First-principles data

gaseous ClCN⁻, doublet, anion of: cyanogen chloride by ωB97X-D3(BJ) → C-Cl distance 2.346 Å, C-N distance 1.163 Å, Cl-C-N angle 159 degrees
gaseous CCl2Br2⁻, doublet, anion of: dibromodichloromethane by ωB97X-D3(BJ) → C-Cl distance (center to ligand) 1.745 Å, shortest C-Br distance (center to ligand) 1.918 Å, longest C-Br distance (center to ligand) 2.658 Å, Br-C-Br angle 108 degrees, smallest Br-C-Cl angle 107 degrees, largest Br-C-Cl angle 111 degrees